Task: estimate the DFT-HSE06 result for SrCuTiSe3 (space group Cmcm).
Answer: theoretical band gap 1.34 eV

Q: What does DFT-r2SCAN give for La3BC2F2 (space group Pnma)?
A: The theoretical band gap is 0.00 eV.

Q: What does DFT-r2SCAN give for Nb2MnFe (space group Fm-3m)?
A: The theoretical band gap is 0.00 eV.

Q: What does r2SCAN+rVV10 give for TaAt4 (space group C2/m)?
A: The theoretical band gap is 0.32 eV.

Task: estimate the DFT-HSE06 result for La2Ag2As3 (space group C2/m).
Answer: theoretical band gap 0.36 eV

Task: estimate the DFT-r2SCAN result for Ca4CuGa3 (space group Pmm2).
Answer: theoretical band gap 0.00 eV

Task: estimate the DFT-HSE06 result for K3H2Br3 (space group C2/m).
Answer: theoretical band gap 5.97 eV

Task: estimate the DFT-HSE06 result for RhPt6Au (space group P4/mmm).
Answer: theoretical band gap 0.00 eV